Calculated properties

An O atom (bonded to 3 In at 2.08 to 2.17 Å) in amorphous InGaZnO4 of low density (4.75 g/cm³) (defect-free, quenched sample 5) was studied in LAK on r²SCAN geometries (remark: such values missed their lab check; a learned potential made the glass), where its quadrupole coupling C_Q of ¹⁷O equals 3.44 MHz.